{"compound": "iron cobalt antimonide FeCoSb4", "space_group": "#10", "method": "PBEsol+DMFT", "largest screened d-shell local moment in the paramagnetic phase [μB]": 0.574, "largest equal-time local magnetic moment of any d shell [μB]": 1.723}
{"compound": "(110) intermetallic Mn2CoAl surface", "space_group": "#99", "system": "thickness t = 4.0 Å", "method": "PBEsol+DMFT", "largest screened d-shell local moment in the paramagnetic phase [μB]": 3.738, "largest equal-time local magnetic moment of any d shell [μB]": 3.855}
{"compound": "intermetallic Ca2Ag2CuNi7", "space_group": "#6", "method": "PBEsol+DMFT", "largest screened d-shell local moment in the paramagnetic phase [μB]": 0.264, "largest equal-time local magnetic moment of any d shell [μB]": 0.990, "QP mass enhancement": 2.010}
{"compound": "layered perovskite F4NiRb2", "method": "PBEsol+DMFT", "largest screened d-shell local moment in the paramagnetic phase [μB]": 1.932, "largest equal-time local magnetic moment of any d shell [μB]": 1.949}
{"compound": "iron boride Fe5B2", "space_group": "#65", "system": "(100)-oriented surface, thickness t = 5.8 Å", "method": "PBEsol+DMFT", "largest screened d-shell local moment in the paramagnetic phase [μB]": 2.680, "largest equal-time local magnetic moment of any d shell [μB]": 2.862}
{"compound": "copper tantalum oxide CuTa2O6", "space_group": "#2", "system": "Ti-on-Ta substitution (Ti_Ta), 1 of 8 replaced", "method": "PBEsol+DMFT", "remark": "not the ground state; doubtful: the cell may not be fully relaxed", "largest screened d-shell local moment in the paramagnetic phase [μB]": 0.728, "largest equal-time local magnetic moment of any d shell [μB]": 0.921}
{"compound": "(0001) intermetallic VCo2Ni surface", "space_group": "#166", "system": "thickness t = 6.0 Å", "method": "PBEsol+DMFT", "largest screened d-shell local moment in the paramagnetic phase [μB]": 0.499, "largest equal-time local magnetic moment of any d shell [μB]": 2.041, "QP mass enhancement": 1.796}
{"compound": "intermetallic IrCo6Pt", "space_group": "#47", "method": "PBEsol+DMFT", "largest screened d-shell local moment in the paramagnetic phase [μB]": 1.008, "largest equal-time local magnetic moment of any d shell [μB]": 1.682}
{"compound": "WZn6", "space_group": "Fm-3m", "system": "Cr substituting for W, 1 in 4", "method": "PBEsol+DMFT", "largest screened d-shell local moment in the paramagnetic phase [μB]": 2.279, "largest equal-time local magnetic moment of any d shell [μB]": 2.762}
{"compound": "MnFe3Ni8", "space_group": "Fmmm", "method": "PBEsol+DMFT", "largest screened d-shell local moment in the paramagnetic phase [μB]": 3.381, "largest equal-time local magnetic moment of any d shell [μB]": 3.576}
{"compound": "intermetallic SrNi2Zn3", "space_group": "#191", "method": "PBEsol+DMFT", "largest screened d-shell local moment in the paramagnetic phase [μB]": 0.038, "largest equal-time local magnetic moment of any d shell [μB]": 0.882, "QP mass enhancement": 1.142}
{"compound": "zirconium niobium molybdenum sulfide ZrNb2MoS8", "space_group": "#25", "method": "PBEsol+DMFT", "largest screened d-shell local moment in the paramagnetic phase [μB]": 0.341, "largest equal-time local magnetic moment of any d shell [μB]": 1.761, "QP mass enhancement": 1.168}